Computed values

crystal & symmetry & case & theory & remark & E_surf [J m-2] \\
\hline
HfCu2Al & P63/mmc & (10-10) surface, 3.6 Å film & HSE03 & doubtful: it includes the strain energy of another functional's geometry & 2.17 \\
YbAl2Ge2 & P-3m1 & (0001) slab, film thickness 13.5 Å & r2SCAN & - & 0.91 \\